Sr24SnNb15O64 [R3m]
functional: HSE06 hybrid DFT
calculated E_gap: 0.0 eV

La16TiPd15Sb32 [I-42m]
functional: r2SCAN+rVV10
calculated E_gap: 0.0 eV

AgVN2 [I-42d]
functional: r2SCAN meta-GGA
calculated E_gap: 0.8 eV

Cu4Te3Se [Pmm2]
functional: HSE06 hybrid DFT
calculated E_gap: 0.0 eV